{"formula": "amorphous Si3N4 with 4.3 NH2 and 4.3 NH per nm²", "case": "reaction [C4H8O]* + Mo(PhEt)2 → [C4H8O]Mo(PhEt)* + PhEt (Mo(PhEt)2 = bis(ethylbenzene)molybdenum) at a full inhibitor layer of butanal (bound by butanal → C4H8O*; 0.9 per nm²), 1.16 nm² cell", "xc": "r2SCAN+rVV10", "remark": "not checked against measurements; crowded by its periodic images; from a constrained structure, not a true saddle; its edge-sharing tetrahedra may be unusually reactive; one patch of a glass that a learned potential made; the slab has a lower form", "barrier height measured from the adsorbed state [eV]": 2.17}
{"formula": "low-density non-crystalline InGaZnO4 (mass density 5.53 g/cm³)", "case": "O atom (bonded to 1 In and 2 Ga; 2.67 Å from the defect) at an O vacancy holding one H (charge -1; as H on metal; the missing O was bonded to 2 In, 1 Ga and 1 Zn; nearest metals Zn at 1.6 Å, In at 2.0 Å, In at 2.7 Å, Ga at 3.3 Å and Zn at 3.4 Å)", "xc": "HSE06 on r2SCAN geometries", "remark": "such values missed their lab check; a learned potential made the glass; metals trap two of the electrons, and in HSE06 such forms are almost never as stable as charge +1; includes a lasting rearrangement of the glass; the sign means little, as η is near 1", "oxygen-17 quadrupolar coupling C_Q [MHz]": 3.85}
{"formula": "clean TiN(100) surface", "case": "ordered monolayer of the alkyne C14H26 (R-C≡CH → RCC* + ½ H2, R = dodecyl), surface density 3.74 molecules per nm², 1 in each cell", "xc": "r2SCAN+rVV10 on rev-vdW-DF2 geometries", "remark": "not checked against measurements", "ΔE_rxn per molecule (vs uncoated surface + gas, negative if favourable) [eV]": -1.44, "bare-surface work function Φ0 [eV]": 2.80}
{"formula": "Cl on the Si site at the Σ11 (113)[1-10] symmetric tilt grain boundary in fluorite CoSi2", "case": "solute at the Si site with the most free volume, 1 atom per 0.94 nm²", "xc": "r2SCAN", "remark": "not checked against measurements; may not be fully relaxed", "energy change on moving the solute from a substitutional site in bulk CoSi2 to the segregation site [eV]": -1.22}
{"formula": "3R-MoS2", "case": "yttrium incorporated on the molybdenum sublattice", "xc": "r2SCAN+rVV10 with HSE06 band edges", "remark": "the carriers may be the host's own; less sure for a partly filled d or f shell; this method missed its lab check", "transition level ε(-1/-2) measured from the VBM [eV]": 0.82, "transition level ε(-1/-2) measured down from the CBM [eV]": 0.60}
{"formula": "acid dissociation [Pb(C3H4N2)(H2O)4]²⁺ ⇌ [Pb(C3H4N2)(OH)(H2O)2]⁺ + H2O + H⁺ in water", "case": "ligand, in any protonation state: pyrazole", "xc": "ωB97M-V/SMD//B3LYP-D4 with no outer waters and a literature proton hydration energy", "remark": "this method missed its lab check; the method's mean absolute error on like measurements is 4.1 log units", "−log Ka at 25 °C": 3.1, "ΔG° of reaction at 25 °C [kJ/mol]": 17.8}
{"formula": "a-In–Ga–Zn–O with cation ratio In:Ga:Zn = 2:1:1", "case": "In atom (bonded to 6 O; 3.95 Å from the defect) at an O vacancy holding two H (charge +2; as one H on metal and a hydroxyl; the missing O was bonded to 2 Ga and 1 Zn; nearest metals Ga at 1.8 Å, Ga at 1.9 Å, Zn at 2.1 Å, Ga at 2.5 Å and Ga at 3.7 Å)", "xc": "r2SCAN", "remark": "not checked against measurements; a learned potential made the glass; without the cell's charged background, about 0.2 eV higher per unit of positive charge; with the core hole its sign may differ", "initial-state chemical shift of the In 1s binding energy from its mean in the defect-free film [eV]": 0.04, "change in the atom's initial-state In 1s binding energy on introducing the defect [eV]": 0.31}
{"formula": "isolated Cr atom on a suspended pristine 1T-HfS2 monolayer", "xc": "rev-vdW-DF2 on r2SCAN+rVV10 geometries", "remark": "not checked against measurements; may not be converged; assumes that the spin changes freely", "permeation barrier across the sheet, referenced to the landing site [eV]": 2.77}
{"formula": "a free-standing (110) film of 8 cation layers cut from monoclinic (P21/c) Hf0.5Zr0.5O2", "case": "Hf and Zr in alternate planes, at -3% biaxial strain, bare", "xc": "one-shot HSE06 on r2SCAN+rVV10 orbitals and geometries", "remark": "not checked against measurements; the k-mesh can miss a band edge", "ionization energy of the surface with the higher vacuum level [eV]": 6.60, "ionisation energy on the lower-vacuum-level side [eV]": 6.54, "electron affinity referenced to the higher of the slab's two vacuum levels [eV]": 1.47, "electron affinity (E_vac − EC), lower-E_vac surface [eV]": 1.41, "theoretical VBM–CBM gap (counting any surface states) [eV]": 5.1}
{"formula": "Ti(CH2)(CH3)* dissociation to Ti(CH3)* + CH2* on Al3Ti(110)-Al", "xc": "rev-vdW-DF2", "remark": "this method missed its lab check; the saddle has no imaginary mode on a rigid slab", "energy barrier for the surface reaction from the adsorbed initial state [eV]": 0.99}
{"formula": "zinc-blende SiGe", "sg": "F-43m", "case": "Y on Si's site, an ordered alloy, net spin 1 μB at charge 0 and 0 μB at charge -1", "xc": "DD-r2SCAN", "transition level ε(0/-1) measured from the VBM [eV]": 0.40, "transition level ε(0/-1) measured down from the CBM [eV]": 0.69}
{"formula": "BPSG with an atomic ratio B:P:Si = 3:2:14 (modeled as Si28B6P4O75)", "case": "reaction B-O + H2 → B-H + H-O of one molecule with one B-O bond, single representative site, bond length 1.37 Å, bond angle 138° at the leaving O, nearest neighbors 3 O for the attacked B and 1 B and 1 Si for the leaving O", "xc": "PBE0-D3(BJ) on r2SCAN+rVV10 geometries", "remark": "the glass is a bond-switching model", "theoretical zone-centre energy gap of the cell prior to the molecule's arrival [eV]": 7.73, "theoretical Γ-point band gap of the supercell in the pre-reaction complex [eV]": 7.83, "theoretical Eg (Γ point, TS) [eV]": 7.75, "theoretical supercell band gap at Γ in the product state [eV]": 7.81}
{"formula": "a-SiC:H with 42 at.% H (modeled as Si40C44H60)", "case": "reaction Si-H + NH3 → Si-NH2 + H2 of one molecule with one Si-H bond, at one 1.48 Å bond picked as typical, with the attacked Si bonded to 1 H, 1 C and 2 Si, and the leaving H to 1 Si", "xc": "r2SCAN on r2SCAN+rVV10 geometries", "remark": "the same calculation in r2SCAN+rVV10 missed its lab check on reaction energies; the glass is a bond-switching model", "overall reaction energy from the separated molecule and glass to the reacted glass and gaseous by-product (negative if exothermic) [eV]": 0.45}
{"formula": "amorphous ternary oxide containing gallium and zinc in a mole ratio of 2 to 1", "case": "Zn atom (bonded to 4 O; to 5 O without the defect; 2.49 Å from the defect) at an O vacancy holding two H (charge 0; as two H on metals; the missing O was bonded to 3 Ga; nearest metals Ga at 1.6 Å, Ga at 2.2 Å, Ga at 3.1 Å, Zn at 3.2 Å and Ga at 3.3 Å)", "xc": "LAK on r2SCAN geometries", "remark": "such values missed their lab check; a learned potential made the glass", "⁶⁷Zn quadrupolar coupling constant C_Q [MHz]": -21.5}
{"formula": "pristine (110) facet of W", "case": "ordered monolayer of the thiol C6H6S (R-SH → RS* + ½ H2, R = phenyl), surface density 3.54 molecules per nm², 1 in each cell", "xc": "rev-vdW-DF2", "remark": "this kind of calculation missed its lab check", "ML thickness (top atom of uncoated substrate to top atom of film, leaving out H) [angstrom]": 5.0}
{"formula": "wurtzite GaN", "sg": "P63mc", "case": "Mn on Ga's site, net spin 3 μB at charge +1 and 4 μB at charge 0", "xc": "r2SCAN", "remark": "such values missed their lab check", "emission FWHM at 0 K for electron capture in charge state +1 [eV]": 0.45}
{"formula": "clean w-ZnO(10-10)", "case": "ligand transfer O* + SO2Cl2 → O-SO2Cl* + Cl*, which hands Cl to a top Zn atom (originally bonded to 3 O), surface area of 1.34 nm² per cell", "xc": "RPBE//r2SCAN+rVV10", "remark": "not checked against measurements", "barrier height measured from the adsorbed state [eV]": 0.58, "ETS relative to the separated reactants [eV]": 0.75, "activation barrier in the reverse direction [eV]": 2.51, "largest cumulative energy rise between any state and a later one on the reaction pathway [eV]": 0.75}
{"formula": "the aqueous cleavage of the Ge-H bond of GeH(GeH3)2-H (a cluster model of germanium) by NH3", "case": "3 further explicit waters, etchant at 1 mol/L, direct path with no adduct", "xc": "ωB97M-V/SMD//B3LYP-D4", "remark": "this method missed its lab check; no saddle was found, so a constrained structure stands in for it", "ΔG(TS1) vs. separated reactants (Ge-N forms, Ge-H breaks, 25 °C) [kJ/mol]": 172.3}
{"formula": "Si in place of one Ru atom 2.2 Å below the Ru/Si-terminated CsCl-type RuSi(110) surface", "xc": "BEEF-vdW on rescaled rev-vdW-DF2 geometries", "remark": "the same calculation in rev-vdW-DF2 missed its lab check on pure metals; metastable, as a structure with a displaced host atom lies lower", "substitutional formation energy E_form (Si supplied by solid silicon, Ru removed to solid ruthenium) [eV]": 2.59, "segregation energy E_seg with respect to the same type of site at a depth of 4.2 Å (negative if this site is favoured) [eV]": -0.88}
{"formula": "bimolecular gas-phase abstraction step SiH3 + InCl3 → SiH3Cl + InCl2", "xc": "ωB97X-D3(BJ)", "doublet TS entropy relative to isolated reactants (T = 298 K, p = 1 bar) [J/(mol K)]": -137.5, "zero-point energy of the doublet transition state relative to the separated reactants [kJ/mol]": 8.9}
{"formula": "α-quartz SiO2", "sg": "P3221", "case": "Ge on Si's site next to interstitial H, charge -1", "xc": "r2SCAN", "remark": "such values missed their lab check", "initial-state Si 2p core-level shift (CLS, binding-energy scale) from pristine bulk for one atom in the shell 3.2 Å from the defect center, higher in value of the shell's 2 site classes [eV]": -1.24, "initial-state ΔBE(Si 2p) vs. defect-free crystal (single atom at r = 3.3 Å from defect center) [eV]": -1.38, "O 1s binding energy shift from the defect-free crystal in the initial-state approximation, for one atom 3.5 Å from the defect centre (lower value of 2 site types at this distance) [eV]": -0.85, "initial-state O 1s core-level shift (CLS, binding-energy scale) from pristine bulk for one atom in the shell 3.5 Å from the defect center, higher in value of the shell's 2 site classes [eV]": -0.75, "initial-state ΔBE(O 1s) vs. defect-free crystal (single atom at r = 3.7 Å from defect center) [eV]": -0.94, "initial-state ΔBE(O 1s) vs. defect-free crystal (single atom at r = 3.8 Å from defect center) [eV]": -0.96}
{"formula": "hydroxylated (-111) surface of monoclinic HfO2 with 2.3 terminal and 2.3 bridging OH groups per nm²", "case": "C atom (bonded to F and 2 C, and to Hf of the surface) of intact adsorbed hexafluorobutadiene, coverage = 0.76/nm2", "xc": "r2SCAN on r2SCAN+rVV10 geometries", "remark": "a bond of the surface opens", "C Bader charge (ground state) [e]": 0.30, "Bader charge on C in the core-hole state, including the charge of the hole [e]": -0.44, "Bader electron gain ΔN of the adsorbate in response to core ionization (overestimates the transferred charge)": 0.30}
{"formula": "diamond cubic Si", "sg": "Fd-3m", "case": "Cl on Si's site, charge +2, spin 1/2, about C2v symmetry, nucleus: Si with 4 Si at 2.35 to 2.36 Å, 5.68 Å from the atom with the most spin, mean of 2 alike", "xc": "DD-PBE0 on HSE06 geometries", "spin-up minus spin-down electron count in the atom's Voronoi cell [electrons]": 0.005}
{"formula": "H-terminated Si(001)-(2×1) under −3.0% biaxial strain", "case": "neutral C atom on Si's site, A = 2.22 nm² per surface cell", "xc": "r2SCAN+rVV10", "remark": "this method missed its lab check", "segregation energy from the ninth to the sixth atomic layer, negative if favourable [eV]": -0.03}
{"formula": "an O vacancy near the interface of amorphous HfO2 on amorphous In2O3", "case": "0.5 Å into the amorphous In2O3 from interface 2, total charge +1, reaction: H in the O vacancy → the vacancy + H on a nearby anion", "xc": "HSE06", "remark": "one path at one site in one model; an end point may not be fully relaxed; may include a change elsewhere in the stack; not checked against measurements", "Ea (forward) [eV]": 1.01}
{"formula": "dissociative electron ionisation of an isolated SiHFClBr molecule giving neutral SiHFCl, Br⁺ and 2 outgoing electrons", "xc": "PBE0-D3(BJ)//ωB97X-D3(BJ)", "remark": "not checked against measurements", "Eth (thermochemical, 0 K) [eV]": 15.77}
{"formula": "the reaction N2H4* → 2 NH2* on Ir(111) precovered with 13.6 F per nm²", "case": "1.03 nm² cell", "xc": "r2SCAN+rVV10//rev-vdW-DF2", "remark": "not checked against measurements", "ΔEr (each adsorbed species calculated separately) [eV]": 0.20}
{"formula": "amorphous SiO2 network averaging 1/6 OH group per Si atom (model stoichiometry Si36O75H6)", "case": "reaction Si-OH + H2 → Si-H + H2O of one molecule with one Si-OH bond, lowest identified by screening such bonds", "xc": "PBE0-D3(BJ) on r2SCAN+rVV10 geometries", "remark": "the same calculation in r2SCAN+rVV10 missed its lab check on reaction energies; the glass is a bond-switching model", "overall reaction energy from the separated molecule and glass to the reacted glass and gaseous by-product (negative if exothermic) [eV]": 0.84}
{"formula": "adsorbed OH on Rh(111)", "xc": "rev-vdW-DF2", "remark": "this method missed its lab check", "reaction energy of formation from gaseous H2O and gaseous H2 [eV]": -0.02}
{"formula": "Be", "sg": "#194", "case": "brittle cleavage parallel to the (10-10) crystallographic plane", "xc": "r2SCAN", "remark": "this method missed its lab check; leaves out plastic flow and lattice trapping", "ideally brittle (Griffith) mode I toughness, minimised over crack front orientation [MPa m^0.5]": 1.12, "maximum Griffith mode-I fracture toughness over crack-front directions [MPa m^0.5]": 1.16}
{"formula": "H at an O vacancy site in amorphous Ga Zn oxide with Ga and Zn in the atomic ratio 1:1", "case": "charge state 0, H bonded to Ga (1.59 Å) and Zn (1.91 Å), closest O 2.83 Å away from H", "xc": "r2SCAN", "remark": "a learned potential made the glass", "net Bader charge of H [e]": -0.44}
{"formula": "the gas-phase dissociative ionization e⁻ + Si(SiMe3)F2 → SiF2 + SiMe3⁺ + 2 e⁻", "xc": "B2GP-PLYP-D3(BJ)//ωB97X-D3(BJ)", "remark": "not checked against measurements", "Eth (thermochemical, 0 K) [eV]": 7.60}